Calculated properties

crystal	symmetry	case	method	remark	result
hexagonal Zr4SnPN2	P-6m2, #187	-	vdW-DF3-opt1	-	electronic DOS in a window of about ±0.2 eV centered on the Fermi energy 0.349 states/eV per atom
NiAuSn	I4/mmm	-1.5% uniaxial strain along [100]	LDA (VWN)	-	electronic DOS in a window of about ±0.2 eV centered on the Fermi energy 0.660 states/eV per atom
Y2CuAu	Fm-3m	-	HSE06	-	electronic DOS in a window of about ±0.2 eV centered on the Fermi energy 0.409 states/eV per atom; mean Fermi velocity ⟨vF⟩ 6.237 10⁵ m/s
orthorhombic In2GaAsBi2	Imm2, #44	at the lattice parameters of In2GaAsSb2	r2SCAN+D3(BJ)	-	electronic DOS in a window of about ±0.2 eV centered on the Fermi energy 0.051 states/eV per atom
tetragonal intermetallic YZn3Ga4	P4/mmm, #123	-	HSE06	-	electronic DOS in a window of about ±0.2 eV centered on the Fermi energy 0.160 states/eV per atom
orthorhombic intermetallic Re2FeSn3	Cmmm, #65	-	optB86b-vdW+SOC	-	electronic DOS in a window of about ±0.2 eV centered on the Fermi energy 0.717 states/eV per atom; maximum site-projected spin moment 2.028 μ_B; largest absolute orbital contribution to an atom's magnetic moment 0.103 μ_B
rhombohedral sodium rhodium fluoride (NaRhF6)	R-3, #148	biaxially strained by -2.4% in the (0001) plane	r2SCAN	-	electronic DOS in a window of about ±0.2 eV centered on the Fermi energy 0.676 states/eV per atom; spin polarization near EF -100 %; maximum site-projected spin moment 1.097 μ_B
tetragonal strontium gold arsenide (SrAu2As2)	I4/mmm, #139	-	LDA	-	electronic DOS in a window of about ±0.2 eV centered on the Fermi energy 0.338 states/eV per atom
orthorhombic intermetallic TaRuNiCu	Pmmm, #47	biaxially strained by -0.8% in the (001) plane	HISS	-	electronic DOS in a window of about ±0.2 eV centered on the Fermi energy 0.117 states/eV per atom; energy difference ΔE with respect to the unstrained lattice 2.443 meV per atom; average of the two in-plane principal stresses (tension taken as positive) -3.860 GPa
rhombohedral manganese gold fluoride (MnAuF6)	R-3, #148	-	r2SCAN+rVV10	-	electronic DOS in a window of about ±0.2 eV centered on the Fermi energy 0.457 states/eV per atom; spin polarization near EF 100 %; maximum site-projected spin moment 2.690 μ_B
Hf2Zn	I4/mmm	-	OFR2	-	electronic DOS in a window of about ±0.2 eV centered on the Fermi energy 0.698 states/eV per atom; mean Fermi velocity ⟨vF⟩ 4.011 10⁵ m/s
trigonal ZrMoSe3Te	P3m1, #156	strained +1.5% in shear between [1-100] and [0001]	rVV10	-	electronic DOS in a window of about ±0.2 eV centered on the Fermi energy 0.381 states/eV per atom; energy difference ΔE with respect to the unstrained lattice 0.126 meV per atom; τ_shear 0.110 GPa
tetragonal intermetallic Ag4RhCu	I422, #97	at the lattice parameters of Mg4RhCu	MS-B86bl	-	electronic DOS in a window of about ±0.2 eV centered on the Fermi energy 0.473 states/eV per atom
tetragonal intermetallic TiNiCu	I4mm, #107	-	r2SCAN	-	electronic DOS in a window of about ±0.2 eV centered on the Fermi energy 0.422 states/eV per atom; mean Fermi velocity ⟨vF⟩ 3.876 10⁵ m/s; free-carrier plasma energy averaged over all directions 3.902 eV; Drude plasma frequency for light polarized in the basal plane 4.194 eV; intraband plasma frequency ωp (E ∥ c) 3.242 eV; (ρλ)_avg over directions 14.10 10⁻¹⁶ Ω m²
tetragonal lanthanum tin nitride (LaSnN)	P4/nmm, #129	at the lattice parameters of LaSnO	r2SCAN	-	electronic DOS in a window of about ±0.2 eV centered on the Fermi energy 0.864 states/eV per atom; free-carrier plasma energy averaged over all directions 4.035 eV; Drude plasma frequency for light polarized in the basal plane 4.811 eV; (ρλ)_avg over directions 14.02 10⁻¹⁶ Ω m²; bulk resistivity × MFP, basal plane 10.11 10⁻¹⁶ Ω m²
SrCoSi6	P4/mmm	on the lattice of SrCoAl6	r2SCAN+rVV10	doubtful: a control may not isolate what it is meant to, or may not be quite as described	electronic DOS in a window of about ±0.2 eV centered on the Fermi energy 0.284 states/eV per atom